Computed values

* Ge2Si in Imm2, uniaxial strain ∥ [001]: -4.5%: GGA-PBEsol lattice parameter along the a axis 4.004 Å, lattice parameter b 12.00 Å, c lattice constant 5.326 Å, D_calc 4.498 g/cm³, mean nearest-neighbour distance 2.392 Å, shortest Ge–neighbor distance in the first coordination shell 2.384 Å